We ran GGA-PBEsol on SnGe2SiTe8 [#81] and found that its density ρ is 5.462 g/cm3, its mean distance to the closest neighbouring atom is 2.581 Å, its lattice constant a is 6.047 Å, its length of lattice vector c is 10.92 Å and its mean Te-site bond distance (CN = 2) is 2.626 Å. We ran HSE on RbK2Cu3Sb2 [R-3m] and found that its density ρ is 4.148 g/cm3, its mean distance to the closest neighbouring atom is 2.962 Å, its lattice constant a is 6.134 Å, its length of lattice vector c is 22.03 Å and its mean Sb-site bond distance (CN = 3) is 2.531 Å. We ran GGA-PBEsol on BaMnOsO6 [#162] and found that its density ρ is 6.249 g/cm3, its mean distance to the closest neighbouring atom is 1.977 Å, its lattice constant a is 5.147 Å and its length of lattice vector c is 11.08 Å. We ran r²SCAN on Ir3P2 [#115] and found that its density ρ is 14.73 g/cm3, its mean distance to the closest neighbouring atom is 2.283 Å, its lattice constant a is 3.452 Å, its length of lattice vector c is 6.041 Å and its mean first-shell distance at the Ir site is 2.437 Å. We ran GGA-PBEsol on VCrMnGe [#216] (uniaxial strain ε = -2.4% along [110]) (remark: doubtful) and found that its density ρ is 8.079 g/cm3, its mean distance to the closest neighbouring atom is 2.464 Å, its smallest first-neighbour distance of chromium is 2.467 Å, its longest Cr bond length in the first coordination shell is 2.508 Å and its average lateral strain is 0.801 %. When Au3AsS4 [#121] is calculated with r²SCAN, the density ρ is 7.461 g/cm3, the mean distance to the closest neighbouring atom is 2.347 Å, the lattice constant a is 5.607 Å, the length of lattice vector c is 11.24 Å and the mean Au-site bond distance (CN = 4) is 2.492 Å. When Ag3SiTe4 [#121] is calculated with GGA-PBEsol, the density ρ is 6.078 g/cm3, the mean distance to the closest neighbouring atom is 2.611 Å, the lattice constant a is 6.162 Å, the length of lattice vector c is 12.40 Å and the mean Ag-site bond distance (CN = 4) is 2.720 Å. When Sb3Se4 [#176] is calculated with r²SCAN, the density ρ is 5.666 g/cm3, the mean distance to the closest neighbouring atom is 2.805 Å, the lattice constant a is 10.82 Å, the length of lattice vector c is 3.938 Å and the mean Sb-site bond distance (CN = 8) is 3.227 Å. We ran GGA-PBEsol on CrGa2As2 [#72] and found that its density ρ is 6.669 g/cm3, its mean distance to the closest neighbouring atom is 2.497 Å, its lattice constant a is 5.589 Å, its b is 11.01 Å, its length of lattice vector c is 5.526 Å and its mean As-site bond distance (CN = 8) is 2.703 Å. When YTaGa [#129] is calculated with r²SCAN, the density ρ is 8.628 g/cm3, the mean distance to the closest neighbouring atom is 2.862 Å, the lattice constant a is 4.043 Å, the length of lattice vector c is 7.996 Å and the mean Ga-site bond distance (CN = 9) is 2.935 Å. We ran r²SCAN on Ni2RuTaO6 [#146] and found that its density ρ is 7.837 g/cm3, its mean distance to the closest neighbouring atom is 1.987 Å, its lattice constant a is 5.085 Å, its length of lattice vector c is 14.06 Å and its mean Ru-site bond distance (CN = 6) is 2.047 Å. When Ga2Ge2O7 [#15] is calculated with r²SCAN, the density ρ is 4.955 g/cm3, the mean distance to the closest neighbouring atom is 1.759 Å, the lattice constant a is 7.221 Å, the b is 8.015 Å, the length of lattice vector c is 9.869 Å and the conventional unit cell angle β is 111.4 deg. We ran GGA-PBEsol on MgCrCo2B4 [Pmmm] and found that its density ρ is 5.579 g/cm3, its mean distance to the closest neighbouring atom is 1.953 Å, its lattice constant a is 2.839 Å, its b is 2.934 Å, its length of lattice vector c is 8.482 Å and its mean Co-site bond distance (CN = 6) is 2.063 Å. We ran r²SCAN on Hf3Si4C2Ge5 [R3m] and found that its density ρ is 6.503 g/cm3, its mean distance to the closest neighbouring atom is 2.232 Å, its lattice constant a is 3.462 Å and its length of lattice vector c is 76.36 Å. When IrCoCu2Al6 [#156] is calculated with r²SCAN, the density ρ is 6.163 g/cm3, the mean distance to the closest neighbouring atom is 2.426 Å, the lattice constant a is 4.114 Å, the length of lattice vector c is 9.930 Å and the mean Ir-site bond distance (CN = 11) is 2.608 Å. We ran GGA-PBEsol on Ir5Zn3 [#65] (remark: doubtful) and found that its density ρ is 17.33 g/cm3. When Ca2TiO4 [#139] is calculated with r²SCAN, the density ρ is 3.658 g/cm3, the mean distance to the closest neighbouring atom is 2.026 Å, the lattice constant a is 3.822 Å, the length of lattice vector c is 11.93 Å and the mean Ti-site bond distance (CN = 6) is 1.932 Å. We ran GGA-PBEsol on ScTiMn4 [#123] and found that its density ρ is 6.743 g/cm3, its mean distance to the closest neighbouring atom is 2.471 Å, its lattice constant a is 2.851 Å, its length of lattice vector c is 9.471 Å and its mean first-shell distance at the Mn site is 2.671 Å. We ran GGA-PBEsol on La2Ni4RhB4 [Fmmm] and found that its density ρ is 7.939 g/cm3, its mean distance to the closest neighbouring atom is 2.189 Å, its lattice constant a is 5.120 Å, its b is 10.04 Å, its length of lattice vector c is 10.72 Å and its mean Ni-site bond distance (CN = 4) is 2.029 Å. When Zr4WN4 [I4/m] is calculated with r²SCAN, the density ρ is 8.803 g/cm3, the mean distance to the closest neighbouring atom is 2.220 Å, the lattice constant a is 7.049 Å, the length of lattice vector c is 4.592 Å and the mean W-site bond distance (CN = 4) is 2.202 Å. When magnesium gallate (MgGa2O4) [#160] is calculated with r²SCAN, the density ρ is 5.255 g/cm3, the mean distance to the closest neighbouring atom is 1.934 Å, the lattice constant a is 5.890 Å, the length of lattice vector c is 14.37 Å and the mean first-shell distance at the Ga site is 1.983 Å. In the lab, MgGa2O4 (spinel, Fd-3m) shows a density of 5.298 g/cm³ (X-ray density). We ran GGA-PBEsol on Ca2MgCo2 [#71] and found that its density ρ is 3.718 g/cm3, its mean distance to the closest neighbouring atom is 2.644 Å, its lattice constant a is 4.402 Å, its b is 5.047 Å, its length of lattice vector c is 8.939 Å and its mean Co-site bond distance (CN = 3) is 2.499 Å. We ran r²SCAN on ZnAl2GeN4 [#6] and found that its density ρ is 4.715 g/cm3, its mean distance to the closest neighbouring atom is 1.868 Å, its lattice constant a is 5.095 Å, its b is 3.118 Å, its length of lattice vector c is 5.498 Å and its conventional unit cell angle β is 90.02 deg. When Ga4CO4 [#36] is calculated with r²SCAN, the density ρ is 4.791 g/cm3, the mean distance to the closest neighbouring atom is 1.880 Å, the lattice constant a is 5.969 Å, the b is 8.796 Å, the length of lattice vector c is 9.372 Å and the mean Ga-site bond distance (CN = 4) is 1.909 Å. We ran r²SCAN on ordered Hg0.5Mg0.5Te [#160] and found that its density ρ is 5.758 g/cm3, its mean distance to the closest neighbouring atom is 2.812 Å, its lattice constant a is 4.624 Å, its length of lattice vector c is 22.43 Å and its mean Te-site bond distance (CN = 4) is 2.823 Å. When zinc-blende aluminum arsenide [#216] ((001) plane strained biaxially by -3%) is calculated with GGA-PBEsol, the density ρ is 3.811 g/cm3, the mean distance to the closest neighbouring atom is 2.436 Å, the smallest first-neighbour distance of arsenic is 2.436 Å, the longest As bond length in the first coordination shell is 2.436 Å and the out-of-plane strain normal to (001) is 2.933 %. In experiments on unstrained AlAs (zincblende, F-43m), the density is 3.76 g/cm³ (calculated from lattice parameter). We ran r²SCAN on Sn4CGe3 [#156] and found that its density ρ is 5.756 g/cm3, its mean distance to the closest neighbouring atom is 2.452 Å, its lattice constant a is 4.110 Å, its length of lattice vector c is 13.90 Å and its mean first-shell distance at the Sn site is 2.572 Å. We ran r²SCAN+rVV10 on PtTe2O6F2 [#147] and found that its density ρ is 6.221 g/cm3, its mean distance to the closest neighbouring atom is 1.935 Å, its lattice constant a is 5.680 Å, its length of lattice vector c is 5.581 Å and its mean Te-site bond distance (CN = 4) is 1.964 Å. When CuAu-type PtNi is calculated with GGA-PBEsol, the density ρ is 16.43 g/cm3, the mean distance to the closest neighbouring atom is 2.603 Å, the lattice constant a is 2.682 Å, the length of lattice vector c is 3.565 Å and the mean Ni-site bond distance (CN = 12) is 2.629 Å. When Zr6CuAuAl4 [I4/mmm] is calculated with r²SCAN, the density ρ is 6.720 g/cm3, the mean distance to the closest neighbouring atom is 2.951 Å, the lattice constant a is 4.305 Å, the length of lattice vector c is 24.42 Å and the mean first-shell distance at the Zr site is 3.101 Å. When Rh7Si [#225] is calculated with GGA-PBEsol, the density ρ is 11.68 g/cm3, the mean distance to the closest neighbouring atom is 2.659 Å, the lattice constant a is 7.522 Å and the mean Si-site bond distance (CN = 12) is 2.659 Å. We ran r²SCAN on LaY3Zn3Ga [#166] (R-3m configuration, 25% heteroatomic pairs) and found that its density ρ is 5.878 g/cm3, its mean distance to the closest neighbouring atom is 3.061 Å, its lattice constant a is 5.108 Å and its length of lattice vector c is 50.36 Å.